DFT results

SiH4 on the bare rhodium (111) surface, coverage 1.01 per nm², reacted: split into SiH (on Rh) and 3 × H (on Rh), 3 Si-H bonds opened by r2SCAN+rVV10 => nonlocal vdW term of the adsorption energy -0.34 eV
Zr(NMe2)4 adsorbed on hydroxylated rutile SnO2(110), with 4.7 terminal OH and 4.7 bridging OH per nm², coverage 0.78 per nm², intact by r2SCAN+rVV10 (remark: the gap nearly closes, so it's sensitive to the cell and method; at best metastable, as a reacted form is lower in r2SCAN+rVV10) => nonlocal vdW term of the adsorption energy -0.75 eV
acetic acid adsorbed on bare wurtzite ZnO(10-10), coverage 0.75 per nm², reacted: split into C2H3O2 (on Zn) and H (on O), 1 O-H bond opened by r2SCAN+rVV10 => nonlocal vdW term of the adsorption energy -0.22 eV
3-hexyne adsorbed on bare monoclinic WO3(001), coverage 0.92 × 10¹⁴ cm⁻², molecular state by r2SCAN+rVV10 (remark: the gap nearly closes, so it's sensitive to the cell and method) => nonlocal vdW term of the adsorption energy -0.50 eV
GaCl3 on the bare molybdenum (110) surface, coverage 0.89 per nm², reacted: split into Ga (on Mo) and 3 × Cl (on Mo), 3 Ga-Cl bonds opened by r2SCAN+rVV10 => nonlocal vdW term of the adsorption energy -0.67 eV
SiH4 adsorbed on bare Nb(110), coverage 0.81 per nm², reacted: split into SiH (on Nb) and 3 × H (on Nb), 3 Si-H bonds opened by r2SCAN+rVV10 => nonlocal vdW term of the adsorption energy -0.27 eV
InCp adsorbed on bare bixbyite In2O3(111), coverage 0.56 × 10¹⁴ cm⁻², molecular state by r2SCAN+rVV10 (remark: partly dissociated, with a bond stretched by over 18%; electrons probably enter the slab's conduction band, so it's sensitive to the cell and method; a lower structure may have been missed) => nonlocal vdW term of the adsorption energy -0.43 eV
HF adsorbed on AlN(10-10), with one NH2 on each top Al and one H on each top N, coverage 1.08 per nm², reacted: split into F (unbound) and H (on N), 1 F-H bond opened by r2SCAN+rVV10 => nonlocal vdW term of the adsorption energy -0.09 eV
atomic H adsorbed on GaN(10-10), with one F on each top Ga and one H on each top N, θ = 1.01 nm⁻² by r2SCAN+rVV10 (remark: a self-trapped state could be lower; the gap nearly closes, so it's sensitive to the cell and method) => nonlocal vdW term of the adsorption energy -0.05 eV, adsorption-induced change in zero-point energy 0.23 eV, highest adsorbate harmonic frequency 1337 cm^-1
HF adsorbed on bare tetragonal SrTiO3(001), SrO-ended, coverage 0.83 per nm², reacted: split into F (on Sr) and H (on O), 1 F-H bond opened by r2SCAN+rVV10 (remark: the real surface's reconstruction is left out) => nonlocal vdW term of the adsorption energy -0.06 eV
F2 on the bare titanium (0001) surface, coverage 0.84 per nm², reacted: split into 2 × F (on Ti), 1 F-F bond opened by r2SCAN+rVV10 (remark: the slab's magnetism is unchecked; the slab's magnetism is probably much exaggerated) => nonlocal vdW term of the adsorption energy -0.15 eV
SiH3(NMe2) on the adsorbate-free Ru(0001) surface, coverage 0.99 per nm², reacted: split into SiC2H6N (on Ru) and 3 × H (on Ru), 3 Si-H bonds opened by r2SCAN+rVV10 => nonlocal vdW term of the adsorption energy -0.49 eV
atomic O adsorbed on α-cristobalite SiO2(101) with 4.9 OCH3 per nm², coverage 0.61 per nm², reacted: OH (with H from the surface, on C) by r2SCAN+rVV10 => nonlocal vdW term of the adsorption energy -0.06 eV
B2H6 on the bare iridium (111) surface, coverage 0.98 per nm², reacted: split into B2H3 (on Ir) and 3 × H (on Ir), 4 B-H bonds opened by r2SCAN+rVV10 => nonlocal vdW term of the adsorption energy -0.42 eV
GeH4 adsorbed on bare W(110), coverage 0.88 per nm², reacted: split into GeH (on W) and 3 × H (on W), 3 Ge-H bonds opened by r2SCAN+rVV10 => nonlocal vdW term of the adsorption energy -0.35 eV
AlMe3 adsorbed on bare Si(100), with buckled dimers (p(2×2)), coverage 0.85 per nm², reacted: split into AlC2H6 (on Si) and CH3 (on Si), 1 Al-C bond opened by r2SCAN+rVV10 => nonlocal vdW term of the adsorption energy -0.31 eV
adsorbed SiH2I2 on unpassivated Ge(100) with a p(2×2) buckled-dimer reconstruction, coverage 0.78 per nm², reacted: split into SiH2I (on Ge) and I (on Ge), 1 I-Si bond opened by r2SCAN+rVV10 => nonlocal vdW term of the adsorption energy -0.40 eV
ZnEt2 adsorbed on fluorinated anatase TiO2(101), with 5.2 terminal F and 5.2 bridging F per nm², coverage 0.86 × 10¹⁴ cm⁻², molecular state by r2SCAN+rVV10 (remark: the gap nearly closes, so it's sensitive to the cell and method) => nonlocal vdW term of the adsorption energy -0.39 eV
O2 on clean NiAl(110), coverage 1.08 per nm², reacted: split into 2 × O (on Al and Ni), 1 O-O bond opened by r2SCAN+rVV10 => nonlocal vdW term of the adsorption energy -0.14 eV
GeH4 on the bare platinum (111) surface, coverage 0.94 per nm², reacted: split into GeH (on Pt) and 3 × H (on Pt), 3 Ge-H bonds opened by r2SCAN+rVV10 => nonlocal vdW term of the adsorption energy -0.35 eV
HCl adsorbed on hydroxylated monoclinic ZrO2(-111) with 4.5 × 10¹⁴ bridging OH per cm², coverage 0.75 per nm², reacted: split into Cl (on Zr) and H (on O), 1 Cl-H bond opened by r2SCAN+rVV10 => nonlocal vdW term of the adsorption energy -0.14 eV
Br2 adsorbed on bare CoSi2(111), ending in a Si-Co-Si trilayer, coverage 0.91 per nm², reacted: split into 2 × Br (on Co and Si), 1 Br-Br bond opened by r2SCAN+rVV10 => nonlocal vdW term of the adsorption energy -0.34 eV